Computed values

When Al1 Ga2 In3 N6 in Cm, #8 is calculated with PBEsol, the energy of mixing from Ga5AlN6 and In5AlN6 in the P31m structure is 6.021 meV/atom and the hole mass (harmonic mean over directions) is 0.320 m_e.